Calculated properties

Formula & Space group & System & Method & Remark & Result & lab value \\
\hline
monoclinic Ge$_4$Sn$_4$S$_2$Te$_5$Se & P2/m & - & PET-OMat-S (machine-learned potential) & - & ΔH$_f$ -0.20 eV per atom & - \\
monoclinic C$_7$H$_3$F$_2$P & P2$_1$/m & - & r2SCAN+D4 & - & electron band mass 2.73 m0 & - \\
Rb2PdH6 & Fm-3m & +1% biaxial strain in the (001) plane, other dimensions held & mBJ & doubtful & electron band mass 1.11 m0 & - \\
cubic BaSbO$_3$ & Pm$\bar{3}$m & at 2 GPa & DFT (LDA) & - & isotropic Poisson ratio (VRH) 0.268; polycrystalline longitudinal sound velocity 6.106 km s⁻¹; S-wave velocity of the polycrystalline material 3.438 km s⁻¹; Debye temperature from elastic wave velocities 463.7 K & - \\
orthorhombic BaSiBi$_2$ & Cmcm & - & DFT (r2SCAN) & - & ΔH$_f$ -0.23 eV per atom & - \\
Ba2Cd2Sb2O & I4/mmm & - & DFT (r2SCAN) & - & mean atomic volume 29.1 Å³ per atom & - \\
monoclinic TiZrO$_4$ & C2/m & -1.5% uniaxial strain along [001] & DFT (r2SCAN) & - & cell parameter a 12.72 Å; lattice parameter b 3.876 Å; c-axis length 6.713 Å; calculated density 4.229 g/cm^3; avg. NN distance r$_{NN}$ 1.913 Å; minimum first-shell coordination distance d$_{min}$ of Ti 1.821 Å & unstrained TiZrO4 (orthorhombic, Pbcn): density = 5.15 g/cm³ (theoretical density from unit cell) \\
hexagonal Zr$_4$O$_2$SbS & P$\bar{6}$m2 & +2.25% shear strain between [0001] and [1-100] & DFT (r2SCAN) & - & avg. NN distance r$_{NN}$ 2.409 Å; minimum first-shell coordination distance d$_{min}$ of Sb 2.927 Å; longest Sb–neighbour distance in the first coordination sphere 3.000 Å & - \\